Relaxed structures from a DFT study of a free-standing (101) film of 6 cation layers cut from tetragonal (P42/nmc) Hf0.5Zr0.5O2; indexed on a 3.6 × 3.6 × 5.2 Å cell, Hf and Zr in alternate planes, bare, doped with 1 Si for Hf per 45 Å² cell

They can include metastable forms, forms that only their symmetry keeps from distorting, and reference structures, such as a clean host or a free molecule. Many lattices were held, and may come from another functional. Learned potentials proposed many of the starting structures, and made any amorphous part.

A film (11 Hf, 48 O, 1 Si and 12 Zr atoms), relaxed in r2SCAN+rVV10:
72
Lattice="7.1594 0 0 3.5797 6.2971 0 0 0 30.9" pbc="T T F"
O 3.609 0.183 7.02
O 7.199 0.182 7.028
O 5.371 3.675 7.219
O 8.958 3.678 7.217
Zr 1.768 1.356 7.934
Zr 5.349 1.367 7.935
Hf 3.587 4.596 7.854
Hf 7.169 4.599 7.854
O 3.575 2.26 8.525
O 7.155 2.273 8.51
O 5.397 5.777 8.765
O 8.965 5.782 8.758
O 3.592 4.387 9.914
O 7.181 4.386 9.922
O 1.779 1.621 10.169
O 5.376 1.622 10.167
Hf 3.576 2.5 10.761
Hf 7.156 2.508 10.763
Zr 5.374 5.626 10.821
Zr 8.947 5.621 10.811
O 3.582 0.221 11.38
O 7.158 0.194 11.419
O 5.381 3.726 11.649
O 8.971 3.723 11.654
O 3.607 2.303 12.844
O 7.173 2.308 12.839
O 5.39 5.881 13.149
O 8.928 5.869 13.146
Hf 7.152 0.429 13.71
Hf 3.584 0.454 13.744
Zr 5.356 3.57 13.728
Zr 8.945 3.597 13.732
O 3.576 4.463 14.271
O 7.145 4.412 14.374
O 1.827 1.707 14.595
O 5.395 1.693 14.609
O 7.199 0.237 15.775
O 3.65 0.252 15.802
O 5.292 3.834 16.085
O 8.985 3.903 16.098
Zr 1.743 1.54 16.631
Zr 5.348 1.568 16.688
Hf 7.108 4.636 16.663
Hf 3.57 4.729 16.727
O 7.151 2.467 17.013
O 3.518 2.38 17.34
O 5.427 5.945 17.51
O 9.081 6.017 17.637
O 7.166 4.438 18.758
O 3.758 4.529 18.831
O 1.598 1.732 18.997
O 5.432 2.127 19.048
Hf 3.474 2.534 19.529
Zr 5.34 5.886 19.557
Zr 8.891 5.692 19.651
O 3.604 0.445 19.787
Hf 7.15 2.706 19.898
O 7.023 0.436 20.308
O 9.065 3.782 20.404
O 5.725 4.186 20.96
O 3.605 2.342 21.624
O 1.858 0.191 21.892
O 7.519 2.454 21.934
O 8.783 5.842 21.868
Hf 6.909 0.544 22.435
Si 5.518 4.909 22.418
Zr 2.134 3.502 22.501
O 3.935 4.818 22.946
Zr 3.756 0.814 23.083
O 6.733 5.042 23.462
O 5.572 1.22 23.743
O 2.45 2.144 23.88
